Simulation summary

compound; space group; case; functional; result
barium zirconium lead oxide Ba3ZrPb2O9; P-3m1; on the lattice of Ba3ZrTi2O9; r2SCAN meta-GGA; bulk elastic modulus 257 GPa
LaFeNi4 intermetallic; P-6m2; +1.5% biaxial strain in the (0001) plane; DFT (PBEsol); lattice strain perpendicular to the (0001) planes -1.118 %